Computed values

An O atom (bonded to 2 In and 1 Ga; 1.94 Å from the defect) at an O vacancy (charge +2; the missing O was bonded to 1 In and 2 Ga; nearest metals Ga at 1.9 Å, Ga at 2.0 Å, In at 2.6 Å, In at 3.0 Å and Zn at 3.5 Å) in a-InGaZnO₄ at a low density of 5.24 g/cm³ was studied in r2SCAN (remark: not checked against measurements; a learned potential made the glass; without the cell's charged background, about 0.2 eV higher per unit of positive charge; with the core hole its sign may differ), where its initial-state O 1s binding energy relative to the average for oxygen in the defect-free film equals 0.51 eV and its initial-state O 1s core-level binding energy shift relative to the same atom in the defect-free structure equals 0.66 eV.
Within r2SCAN, an O atom (bonded to 2 In and 2 Zn; 3.58 Å from the defect) at an O vacancy (charge +2; the missing O was bonded to 4 In; nearest metals In at 2.3 Å, In at 2.3 Å, In at 2.3 Å, In at 2.5 Å and In at 3.3 Å) in a-InZnO (In:Zn = 1:1) (remark: not checked against measurements; a learned potential made the glass; the structure isn't a minimum in HSE06; includes a lasting rearrangement of the glass; without the cell's charged background, about 0.2 eV higher per unit of positive charge; with the core hole its sign may differ) is found to have an initial-state O 1s binding energy relative to the average for oxygen in the defect-free film of -0.38 eV and an initial-state O 1s core-level binding energy shift relative to the same atom in the defect-free structure of -0.10 eV.
Within r2SCAN, an O atom (bonded to 1 In and 2 Ga; 3.40 Å from the defect) at an O vacancy (charge +2; the missing O was bonded to 2 In and 1 Ga; nearest metals In at 2.2 Å, In at 2.4 Å, Ga at 2.8 Å, Ga at 3.1 Å and Ga at 3.4 Å) in a-InGaO (In:Ga = 1:1) (remark: not checked against measurements; a learned potential made the glass; includes a lasting rearrangement of the glass; without the cell's charged background, about 0.2 eV higher per unit of positive charge; with the core hole its sign may differ) is found to have an initial-state O 1s binding energy relative to the average for oxygen in the defect-free film of 0.52 eV and an initial-state O 1s core-level binding energy shift relative to the same atom in the defect-free structure of 0.03 eV.
An O atom (bonded to 3 In and 1 Zn; 2.60 Å from the defect) at interstitial H (charge -1; as H on metal; nearest metals In at 1.8 Å, In at 2.0 Å, Ga at 2.1 Å, In at 2.6 Å and In at 3.5 Å) in a-InGaZnO (In:Ga:Zn = 4:2:3) was studied in r2SCAN (remark: not checked against measurements; a learned potential made the glass; usually not the lowest form at this charge; without the cell's charged background, about 0.2 eV higher per unit of positive charge; with the core hole its sign may differ), where its initial-state O 1s binding energy relative to the average for oxygen in the defect-free film equals -0.07 eV and its initial-state O 1s core-level binding energy shift relative to the same atom in the defect-free structure equals -0.31 eV.